Compound; Symmetry; System; Functional; Remark; Result
In-Ga-Zn oxide (amorphous, 1:3:6 metal atomic ratio); -; "O atom (bonded to 1 Ga and 3 Zn; 2.54 Å from the defect) at interstitial H (charge +1; as a hydroxyl; nearest metals Ga at 2.4 Å, Zn at 2.4 Å, Zn at 2.6 Å, Ga at 3.2 Å and Zn at 3.4 Å)"; LAK on r²SCAN geometries; "such values missed their lab check; a learned potential made the glass; the sign means little, as η is near 1"; nuclear quadrupole coupling constant C_Q of ¹⁷O 3.31 MHz
a-SiO₂ (4.1 OH/nm²); -; "Cl atom (in Cl2HOSi; bonded to Si; one of 2 alike) of the adsorbed product of the step O-SiCl3* + H2O → O-SiCl2(OH)* + HCl (earlier: SiCl4 binds at O-H and loses Cl as HCl), coverage 0.69 per nm²"; r²SCAN+rVV10; "one small patch, and a learned potential made the glass; the surface is metastable, as it has a lower form; the product may have lower forms"; "Cl–Si bond length 2.02 Å; height above the topmost non-hydrogen atom of the adsorbate-free surface 2.5 Å"
4H-silicon carbide; -; Cl_C-V_Si associate, 4H polytype, charge +1, spin 1, on the hexagonal site of Si and the quasi-cubic site of C, about Cs symmetry, nucleus: Si with 4 C at 1.83 to 1.91 Å, 3.18 Å from the atom with the most spin, mean of 2 alike; HSE06; the isotropic part lacks core polarization; "Fermi-contact hyperfine coupling a for silicon-29 10.2 MHz; anisotropic part b of the silicon-29 hyperfine interaction (where A∥ = a + 2b) -0.22 MHz"
clean W(110) single-crystal surface; -; ordered monolayer of the sulfonic acid C6H6O3S (R-SO3H → RSO3* + ½ H2, R = phenyl), 3.54 molecules per nm², 1 per cell; optB88-vdW on rev-vdW-DF2 geometries; "not checked against measurements; noisy by about 0.05 eV"; work function of the bare surface 5.06 eV
elementary step SiH₂F₂* + * → SiH₂F* + F* on CoSi₂(111) with Si termination; -; -; RPBE//rev-vdW-DF2; -; "activation energy from the adsorbed reactant 1.11 eV; apparent activation energy relative to the gas-phase reactant 1.20 eV"
isolated system of one neutral titanium atom and one neutral cesium atom; -; lowest electronic state found, head-on collision, by centre-of-mass energy; scalar-relativistic ωB97M-V; not checked against measurements; "apsis of the collision at 1 eV 2.372 Å; apsis of the collision at 3 eV 2.096 Å; apsis of the collision at 10 eV 1.782 Å; apsis of the collision at 30 eV 1.484 Å; apsis of the collision at 100 eV 1.155 Å; apsis of the collision at 300 eV 0.878 Å"
gas-phase reaction TaCl4(OMe) → TaHCl4 + HCHO; -; -; transition-state theory on PBE0-D3(BJ); "not checked against measurements; the saddle lies below the separated products"; "log10 of the HPL rate constant k∞ in s⁻¹ at 200 °C -12.0; log10 of the HPL rate constant k∞ in s⁻¹ at 300 °C -7.5; log10 of the HPL rate constant k∞ in s⁻¹ at 400 °C -4.4"
Cu(111) slab with a single N-for-Cu substitution at 2.1 Å depth; -; N relaxes off the site; rev-vdW-DF2; this method missed its lab check on pure metals; "ΔE_sub (N from NH₃(g) − 3/2 H₂(g), Cu to Cu(s)) 3.22 eV; segregation energy relative to the equivalent site 4.1 Å below the surface (negative if this site is favored) -0.23 eV"
In-Ga-Zn oxide (amorphous, 3:1:2 metal atomic ratio); -; In atom (bonded to 6 O at 2.13 to 2.42 Å), defect-free, quenched sample 7; LAK on r²SCAN geometries; "such values missed their lab check, which had only other elements; a learned potential made the glass"; C_Q(¹¹⁵In) 243 MHz
180° domain wall on the (101̄0) plane in wurtzite InN; -; the zigzag inversion boundary IDB*, at -2% biaxial strain across the polar axis; LDA on r²SCAN+rVV10 geometries; "not checked against measurements; one structure has almost no gap"; "domain-wall energy 254.1 mJ/m²; domain-wall sideways-motion barrier per unit area (entire wall advancing one step) 477.0 mJ/m²"
CdCoLa₄; F4̄3m, no. 216; r2SCAN structure; r²SCAN + Boltzmann transport with a constant mean free path; not checked against measurements; "orbital magnetoresistance with the field perpendicular to the current (three-axis average, field × mean free path = 100 T nm) 3.7 %; orbital magnetoresistance with the field perpendicular to the current (three-axis average, field × mean free path = 1000 T nm) 88 %; orbital magnetoresistance with field parallel to current (average of three axes, B times mean free path = 100 T nm) 1.2 %; orbital magnetoresistance with field parallel to current (average of three axes, B times mean free path = 1000 T nm) 16 %"
cassiterite (stannic oxide); -; V_Sn center, charge -1, spin 1/2, about C1 symmetry, nucleus: Sn with 6 O at 2.01 to 2.39 Å, 2.39 Å from the atom with the most spin; PBEsol on HSE06 geometries; the state is in doubt; Voronoi spin population of the atom -0.001 electrons
Rh(cod)Cp adsorbed on Rh(111) precovered with 10.2 H per nm²; -; 1.57 nm² cell, cod: 1,5-cyclooctadiene; r²SCAN+rVV10//rev-vdW-DF2; "the same calculation in rev-vdW-DF2 missed its lab check on clean surfaces; the slab's lower magnetic state isn't used"; "formation energy (against Rh(cod)Cp(g)) -1.79 eV; ΔΔE_ads vs. clean surface (positive = weaker binding) 0.14 eV"
fluorine substituting for oxygen in amorphous InGaZnO₄; -; at an O site originally bonded to In at 2.05 Å, In at 2.06 Å, In at 2.12 Å, Fermi level at the conduction band minimum, against ½F2 and ½O2; HISS; "a learned potential made the glass; not checked against measurements; one site in one model"; defect formation energy, q = +1 -0.33 eV
phosphosilicate glass (PSG) with P:Si = 1:8 (Si₃₂P₄O₇₄ model); -; one triplet O2 molecule, at one cell's bottleneck, in a ring of 9 Si, 1 P and 10 O atoms, centred 2.18 Å from the nearest atom of the undisturbed glass, closest contact O to O 2.55 Å; r²SCAN+rVV10; "not checked against measurements; the glass is a bond-switching model; the search can miss sites where the gas takes an electron or reacts"; "permeation energy barrier ΔE_perm (top of the easiest pathway through the glass, with the free gas as zero) 0.53 eV; bottleneck energy of the easiest diffusion path through the glass, relative to the most stable site 0.81 eV; permeation-barrier zero-point correction ΔE_ZPE 0.05 eV"
a-HfO₂ (6.7 OH/nm²); -; reaction O-H* + AlMe3 → O-AlMe2* + CH4 (AlMe3 = trimethylaluminium), 1.19 nm² cell; r²SCAN+rVV10; one patch of a glass that a learned potential made; "dTS(H–C) of the bond formed in the reaction 1.40 Å; dTS(Al–O) of the bond formed in the reaction 2.93 Å; dTS(O–H) of the bond cleaved in the reaction 1.23 Å; dTS(Al–C) of the bond cleaved in the reaction 2.14 Å; lower limit on the imaginary-mode wavenumber at the TS 962 cm-1; zero-point energy correction to the transition-state energy relative to the separated reactants -0.01 eV"